First-principles data

## (0001) IrPt$_{3}$Sb$_{8}$ surface (space group R$\bar{3}$), 3.7-Å-thick slab
r2SCAN+rVV10+SOC results
remark: doubtful: it includes the strain energy of another functional's geometry
surface energy: 0.9 J/m²

## (11$\bar{2}$0) CoRhF$_{6}$ surface (space group R$\bar{3}$), 5.0-Å-thick slab
PBEsol+SOC results
remark: doubtful: it includes the strain energy of another functional's geometry
surface energy: 0.9 J/m²